Calculated properties

Li₅CuF₈ (space group R3̄m, No. 166) was studied in r2SCAN, where its total magnetic moment per atom equals 0.00 μ_B/atom.

benitoite-type KMgP₃O₉ was studied in r2SCAN, where its stiffness matrix element C11 equals 121 GPa, its stiffness matrix element C12 equals 30.0 GPa, its stiffness matrix element C13 equals 38.4 GPa, its stiffness matrix element C33 equals 117 GPa and its stiffness matrix element C44 equals 34.9 GPa.

FrLaS₂ (space group R3̄m, No. 166) was studied in r2SCAN, where its electronic band gap at the r2SCAN level without SOC equals 2.78 eV.

Within r²SCAN+U shifted to the HSE06 gap, Ba₅Y₈Ni₄O₂₁ (space group I4/m, No. 87) is found to have a refractive index for 589 nm light polarised normal to the c axis of 2.04 and a refractive index for 589 nm light polarised parallel to the c-axis of 2.02.

BaRuO₅ (space group R3̄c, No. 167) was studied in r2SCAN, where its formation enthalpy equals -1.43 eV per atom.

Within r2SCAN, V₅Mn₄Rh (space group P4/mmm, No. 123) is found to have an absorption cross section per particle volume (C_abs/V) for a small sphere immersed in water, 400 to 700 nm of 12 μm²/μm³ and an absorption cross section per particle volume (C_abs/V) for a small sphere immersed in water, 700 to 1350 nm of 5.2 μm²/μm³.

Y₄GeSbTe₂ (space group P2/m, No. 10) was studied in r²SCAN+rVV10, where its computed Eg equals 0.00 eV.

Mo2(PO4)3 (space group P1) was studied in r²SCAN+U, where its mass per unit volume equals 3.32 g/cm3.